We ran r2SCAN on silicon(IV) oxide (SiO₂) [#152] (α-quartz type, uniaxial deformation normal to (10-10), no lateral cell relaxation) and found that its strain energy at 15% tensile strain is 103.3 meV atom⁻¹, its strain energy at 18% tensile strain is 160.8 meV atom⁻¹, its strain energy at 21% tensile strain is 232.4 meV atom⁻¹, its strain energy at 21.8% tensile strain is 252.3 meV atom⁻¹, its strain energy at 22.5% tensile strain is 273.0 meV atom⁻¹ and its strain energy at 24% tensile strain is 317.0 meV atom⁻¹. We ran HSE06 on defect complex V_O + 2 H near the heterointerface of an amorphous Al₂O₃ film on amorphous InGaZnO₄ (5.1 Å from interface 2 on the amorphous Al₂O₃ side) (remark: one site in one model) and found that its net spin moment, q = +2 is 0.00 μB. We ran PBE0-D3(BJ)/SMD//B3LYP-D4 on HF₂⁻ attack on GeF₃-H in water leading to Ge–H cleavage (3 added explicit waters, c(etchant) = 1 mol/L, along the associative path) (remark: this method missed its lab check) and found that its reactant-complex free energy at 25 °C, referenced to the free reactants is 32.1 kJ/mol, its ΔG of the first intermediate (adduct) vs. separated reactants at 25 °C is -16.4 kJ/mol, its G_rel of the second TS (H transfer and Ge–F bond formation, 25 °C, zero at the isolated reactants) is -2.6 kJ/mol, its G_rel of intermediate 2 (adduct, 25 °C, reference: reactants at infinite separation) is -11.6 kJ/mol, its Gibbs energy of the third transition state relative to the separated reactants (Ge-H breaks and H transfer, 25 °C) is 40.4 kJ/mol and its ΔG(separated reactants → product complex) at 25 °C is -58.8 kJ/mol. We ran B2GP-PLYP-D3(BJ)//ωB97X-D3(BJ) on gaseous InMe3(thf) (name: trimethyl(tetrahydrofuran)indium) (remark: not checked against measurements; the ion is at best metastable; a dipole-bound anion wouldn't show in this basis) and found that its EA_ad (anion is a loosely bound fragment complex) is -0.18 eV. When an In atom (bonded to 5 O at 2.08 to 2.27 Å) in a-In₂O₃ (quenched structure 4, no defects) is calculated with r2SCAN (remark: such values missed their lab check, which had only other elements; a learned potential made the glass), the ¹¹⁵In NMR quadrupolar coupling parameter C_Q is -190 MHz and the EFG asymmetry parameter η is 0.31. We ran PBE0-D3(BJ)//ωB97X-D3(BJ) on dissociative electron ionisation of isolated Ru(CO)₄(OH₂) (products: Ru(CO)₃(OH₂), CO⁺, 2 e⁻) (remark: not checked against measurements) and found that its thermochemical onset at 0 K is 15.14 eV. We ran HISS on a single Cl-for-O substitution in an amorphous oxide with cation composition In:Ga:Zn = 3:1:1 (In–O bond distances of 2.06, 2.06 and 2.17 Å at this oxygen site before the defect is introduced) (remark: a learned potential made the glass; not checked against measurements; one site in one model; includes a lasting rearrangement of the glass) and found that its (-1/+1) defect level below the bottom of the conduction band is -0.42 eV. When the gas-phase reaction AsCl → As + Cl is calculated with a collision-limit estimate on CCSD(T)//PBE0-D3(BJ) (remark: not checked against measurements), the maximum possible log10 k∞ at 200 °C, k∞ in s⁻¹ is -17.0, the maximum possible log10 k∞ at 300 °C, k∞ in s⁻¹ is -11.5 and the maximum possible log10 k∞ at 400 °C, k∞ in s⁻¹ is -7.6. When monoclinic (P21/c) HfO2 with Sm on 12.5% of the cation sites and compensating vacancies on 3.12% of the O sites (stress-free, one quasi-random Hf28Sm4O62 cell) is calculated with HSE06 on r²SCAN+rVV10 geometries (remark: not checked against measurements; 4f levels left out), the calculated energy gap (counting any defect levels) is 5.32 eV. We ran HSE06 on r²SCAN geometries on an O atom (bonded to 1 In and 3 Zn; 3.14 Å from the defect) at interstitial H (charge -1; as H on metal; nearest metals Zn at 1.7 Å, Zn at 1.8 Å, In at 2.8 Å, Zn at 2.9 Å and Zn at 3.1 Å) in amorphous InZnO_x (In/Zn = 1/1) (remark: such values missed their lab check; a learned potential made the glass; usually not the lowest form at this charge) and found that its ¹⁷O quadrupole coupling C_Q (eQV_zz/h) is 1.73 MHz. When the reaction MoO2Cl2 → MoOCl2* + O* on bare cubic TaN(100), distorted (1.54 nm² cell) is calculated with rev-vdW-DF2//r²SCAN+rVV10 (remark: not checked against measurements; a structure isn't fully relaxed; its electronic state is in doubt; other bonds change too; the ideal slab's distortion is peculiar to this cell; the product is barely a minimum), the ΔE, separated reactants → adsorbed products is -4.59 eV. When N-precovered Ir(211) (3.7 N per nm²) with adsorbed IrF (surface cell area 1.09 nm²) is calculated with rev-vdW-DF2, the minimum Ir-Ir bond length between adsorbate and surface is 2.58 Å and the iridium–fluorine bond length in the adsorbate is 1.89 Å. We ran r2SCAN on a hydroxyl's H at interstitial H (charge +1) in a-InGaZnO (In:Ga:Zn = 1:1:4) (remark: such values missed their lab check, which had only other elements; a learned potential made the glass; some sites include a lasting rearrangement of the glass) and found that its mean magnitude of the ²H quadrupolar coupling constant C_Q over 15 sites is 0.226 MHz, its smallest absolute ²H quadrupole coupling constant C_Q among 15 sites is 0.165 MHz, its maximum magnitude of the ²H quadrupolar coupling constant C_Q over 15 sites is 0.297 MHz, its standard deviation (1σ) of the magnitude of the ²H quadrupolar coupling constant C_Q over 15 sites is 0.038 MHz, its absolute ²H quadrupole coupling constant C_Q, averaged over the 3 sites where the attached O is coordinated by 1 Ga and 2 Zn is 0.204 MHz and its absolute ²H quadrupole coupling constant C_Q, averaged over the 4 sites where the attached O is coordinated by 1 In and 2 Zn is 0.226 MHz. When Nb on Hf's site beside a vacancy of S in free-standing monolayer 1T-HfS2 is calculated with HSE06 (remark: depends on the cell's size; a lower bound, as the guest's own compounds aren't counted; not checked against measurements), the formation energy at q = 0 under hafnium-rich conditions with body-centered cubic niobium as the Nb source is 2.74 eV and the formation energy at q = 0 under sulfur-rich conditions with body-centered cubic niobium as the Nb source is 0.08 eV. We ran r2SCAN on sphalerite-type AlN in which compensating vacancies account for 4.17% of the cation positions and 4.17% of the N positions (Al₄₆N₄₆ cell at its equilibrium lattice parameters) (remark: the same calculation in HSE06 missed its lab check) and found that its calculated energy gap (counting any defect levels) is 0.94 eV. We ran PBEsol on wz-ZnO:Li,In with 4.17% Li and 4.17% In as percentages of all cation sites (0 GPa, Zn₄₄Li₂In₂O₄₈ quasirandom supercell, single configuration) (remark: the same calculation in r2SCAN+rVV10 missed its lab check) and found that its ordinary component of the high-frequency dielectric tensor, E ⊥ c is 5.29 and its ε∞ (E ∥ c) is 5.33. When the hydrogenation of iPr-amd by CH₃OH to HiPr-amd and CH₃O on cobalt (0001) (all species adsorbed) (HiPr-amd: N,N'-diisopropylacetamidine, iPr-amd: N,N'-diisopropylacetamidinate) is calculated with rev-vdW-DF2 (remark: this method missed its lab check), the activation energy Ea (reference: reactants adsorbed separately) is 0.39 eV. We ran PBEsol on r²SCAN geometries on interstitial Na in amorphous Ru₅₀Ta₅₀ (geometry-optimized from the largest cavities, site average) (remark: not checked against measurements; a learned potential made the glass) and found that its incorporation energy with respect to bulk Na is 2.84 eV and its E_sol at the saddle point of the easiest hop, referenced to bulk Na is 4.50 eV. We ran r²SCAN+rVV10 on monoclinic (P21/c) ZrO2 with Mg on 3.12% of the cation sites and compensating vacancies on 1.56% of the O sites (clamped to the polar phase's (001) plane at 0% biaxial strain, in its own lowest orientation, one quasi-random Zr31MgO63 cell) (remark: not checked against measurements) and found that its energy relative to the polar orthorhombic Pca2_1 film is -28.0 meV per formula unit. We ran rev-vdW-DF2 on splitting of chemisorbed SiH₃I into adsorbed SiH₃ and an iodine adatom on Si-terminated C54-type TiSi₂(111) (remark: it probably has a faster way to split) and found that its silicon-iodine distance in the activated complex (bond being broken) is 2.79 Å, its ν_imag of the transition state (magnitude, slab frozen) is 133 1/cm, its net Bader charge of the adsorbate at the transition state is -0.16 e and its zero-point vibrational energy correction to the forward reaction barrier is -0.03 eV. When the intermediate formed during Si–O scission of Si(OH)₃-OSiH₃ (SiO₂ model cluster) by HF₂⁻ in water (1 further explicit water, etchant at 1 mol/L, associative path; at this point: adduct) is calculated with ωB97M-V/SMD//B3LYP-D4, the Wiberg bond order (WBO) of the silicon–oxygen bond to the leaving group is 0.66, the IAO net charge q(Si) of the central atom is 1.91 e, the net atomic charge of the leaving O from IAO population analysis is -1.03 e and the bond order (Wiberg) of the new Si–F linkage is 0.47. We ran PBEsol on ZrO₂ (polar orthorhombic, Pca2_1) co-doped with Gd on 6.25% and Ti on 3.12% of cation sites, with charge-compensating vacancies on 1.56% of the O sublattice (no applied stress, one quasirandom Zr₂₉Gd₂TiO₆₃ supercell, single-domain homogeneous reversal, Pbcm-mediated, O crossing from one side of the cation planes to the other) (remark: not checked against measurements) and found that its ferroelectric switching barrier is 123.6 meV per formula unit, its energy of the switched state referenced to the as-built state, dopants staying on the same sites is 6.1 meV per formula unit and its ferroelectric polarization Ps along c, half of the total reversal 2P_s is 67.0 μC/cm2. When the O atom (of those within 4 Å) whose 1s level changes most at an O vacancy holding one H (charge -1; with two electrons trapped on metals) in a-InGaZnO (In:Ga:Zn = 1:1:2) is calculated with HSE06 ΔSCF on r²SCAN geometries (remark: not checked against measurements; a learned potential made the glass; without the cell's charged background, about 0.2 eV higher per unit of positive charge; most sites may ionize in a larger cell; most sites include a lasting rearrangement of the glass; most sites are probably less stable than at charge +1), the mean O 1s core-level binding-energy shift over 13 sites (relative to the O mean in the defect-free film) is -0.25 eV, the O 1s chemical shift with respect to the average O 1s binding energy in the defect-free film, lowest of 13 sites is -1.46 eV and the O 1s core-level shift (CLS) from the mean O 1s BE of the defect-free film, maximum across 13 sites is 0.70 eV. When wz-GaN:Ca,Zr with 8.33% Ca and 8.33% Zr as percentages of all cation sites (0 GPa, Ga₄₀Ca₄Zr₄N₄₈ quasirandom supercell, single configuration) is calculated with r²SCAN+rVV10, the effective coordination number of N is 3.8 and the average bond length of N is 1.970 Å. We ran r²SCAN+rVV10 on the reaction HfCp(NMe2)3 → C11H22HfN3* + H* (by C-H scission; HfCp(NMe2)3 = (cyclopentadienyl)tris(dimethylamido)hafnium) on H-terminated Ru(0001) with one H atom in every fcc hollow (1.01 nm² supercell) and found that its dTS(C–H) of the bond cleaved in the reaction is 1.97 Å, its lower limit on the imaginary-mode wavenumber at the TS is 515 1/cm and its ΔZPE‡ relative to the separated reactants is -0.13 eV. We ran PBEsol on r²SCAN+rVV10 geometries on Y substituting for Hf paired with an O vacancy at the 180° domain wall on (010) in polar orthorhombic (Pca2₁) HfO₂ (opposite sign of tetragonal distortion in the two domains, no polar-layer offset, local Pbca structure, defect of charge +1 at fractional coordinates (0, 0, 0) and (0.25, -0.25, -0.25) of the paraelectric parent, 3-coordinated oxygen site, wall area 53 Å² per defect, oxygen crosses the cation plane as the wall moves) (remark: not checked against measurements) and found that its total barrier to moving the same area of domain wall with no defect present is 0.806 eV. We ran B2GP-PLYP-D3(BJ)//ωB97X-D3(BJ) on the gas-phase dissociative electron attachment e⁻ + PCl2(OiPr) → PCl2⁻ + OiPr (remark: not checked against measurements) and found that its thermochemical onset at 0 K is 2.31 eV. We ran PBE0-D3(BJ) on the gas-phase reaction Al(CH3CH(CH2)CH3)2Br → Al(CH3CH(CH2)CH3)(CH3)Br + CH3CHCH2 (remark: not checked against measurements) and found that its enthalpy of reaction at 298 K is 90.4 kJ/mol and its entropy of reaction at 298 K and 1 bar is 200 J/(mol K). When B2 YAu (geometry optimized at the r²SCAN level) is calculated with r²SCAN + Boltzmann transport with a constant mean free path (remark: this method missed its lab check; the bands' parts of the mean Hall coefficient nearly cancel, so unequal scattering could change even its sign), the ordinary Hall effect (OHE) coefficient at 295 K (weak field, negative for electrons) is 0.675 ×10⁻¹⁰ m³/C. We ran rev-vdW-DF2 on CCC/γ-TiAl(110) (Al-terminated) and found that its shortest C–Ti bond length between adsorbate and surface is 2.10 Å, its shortest C–Al bond length between adsorbate and surface is 2.10 Å and its C–C bond length in the adsorbate is 1.40 Å. We ran ωB97X-D3(BJ) on the transition state of the gas-phase protolysis SiCl(CH3)3 + HI → SiI(CH3)3 + HCl (singlet path) and found that its magnitude of the imaginary wavenumber is 266 1/cm and its Hirshfeld partial charge summed over the first reactant's atoms is 0.18 e. We ran RPBE//rev-vdW-DF2 on the reaction Ti(NH3)CpCl2* → TiCpCl2* + NH3* on N/Ti-terminated TiN(100) (remark: this method puts whole depositions too far uphill) and found that its surface reaction energy ΔE, each adsorbate in its own cell is -0.98 eV.